Computed values

PBE gives beta-tin-type InSb (ε_biaxial = -0.8%, strain plane (001)) a DOS near E_F (about ±0.4 eV) of 0.404 states/eV per atom.

PBEsol predicts that Y2Sc4AlGaN8 (Cmmm) has an E_form of -1.54 eV/atom.